First-principles data

| crystal | system | functional | remark | result |
|---|---|---|---|---|
| otherwise saturated H/Si(001)-(2×1) surface | reaction C3H7* → H* + C3H6(g) (β-hydride elimination; the group's β H atom goes to the Si atom that bore the alkyl) at the two atoms of one dimer (Si-C3H7 and Si-H), 2.36 nm² cell | HSE06-D3(BJ)//r2SCAN+rVV10 | its k-points omit Γ, so the gap may be too wide | calculated gap of the thin slab with its surface states (before the step) 2.40 eV; highest occupied level of the slab (before the step, relative to vacuum) -5.52 eV; lowest unoccupied level of the slab (before the step, relative to vacuum) -3.12 eV; calculated gap of the thin slab with its surface states (at the transition state) 1.60 eV; calculated gap of the thin slab with its surface states (after the step, with any gaseous product gone) 2.41 eV; highest occupied level of the slab (after the step, with any gaseous product gone, relative to vacuum) -5.63 eV |
| α-cristobalite SiO2(101) with 4.9 single silanols per nm² | reaction Ga-O-H* + ZrCl4 → Ga-O-ZrCl3* + HCl (next cycle's ligand exchange; following O-H* + GaMe3 → O-GaMe2* + CH4 and then O-GaMe2* + H2O → O-GaMe(OH)* + CH4 and then O-GaMe(OH)* + H2O → O-Ga(OH)2* + CH4; the grafted Ga is bonded to one O and one OH of the surface), 1.63 nm² cell | HSE06-D3(BJ)//r2SCAN+rVV10 | the starting surface has a lower form | calculated gap of the thin slab with its surface states (before the step) 7.13 eV; highest occupied level of the slab (before the step, relative to vacuum) -8.66 eV; lowest unoccupied level of the slab (before the step, relative to vacuum) -1.53 eV; calculated gap of the thin slab with its surface states (at the transition state) 5.65 eV; calculated gap of the thin slab with its surface states (after the step, with any gaseous product gone) 5.89 eV; highest occupied level of the slab (after the step, with any gaseous product gone, relative to vacuum) -8.62 eV |
| amorphous Si3N4 terminated with 4.3 F atoms and 4.3 NH groups per nm² | etch step F2(g) → F (on a further H) + F (on a further Si), with the surface's N-Si and Si-N and N-H and Si-N parted, which frees HF, with the surface's N-Si, N-Si and N-N formed (the first reaction of F2 near the Si-N back bond (to *NH) of (*N)2(*NH)SiF), at a site with one Si that starts bonded to F at 1.59, N at 1.69, N at 1.80 and N at 1.84 Å, 1.16 nm² cell | HSE06-D3(BJ)//r2SCAN+rVV10 | one patch of a glass that a learned potential made; one site of one small amorphous model; the surface is metastable, as it has a lower form | calculated gap of the thin slab with its surface states (before the step) 4.97 eV; highest occupied level of the slab (before the step, relative to vacuum) -6.93 eV; lowest unoccupied level of the slab (before the step, relative to vacuum) -1.96 eV |